DFT results

| Formula | Symmetry | Method | Remark | Energy per atom referenced to the C2/c structure [meV/atom] |
|---|---|---|---|---|
| stishovite (silica) | #136 | DFT-r2SCAN | doubtful: it includes the strain energy of another functional's geometry | 136.2 |